An Os$_{\mathrm{Mg}}$ center in MgO (magnesium oxide) in Fm-3m (charge +3, spin 3/2, about Oh symmetry) was studied in DFT-HSE06, where its net spin on all the Mg atoms equals 0.03 electrons, its net spin on all the O atoms equals 0.90 electrons and its net spin on all the Os atoms equals 2.07 electrons.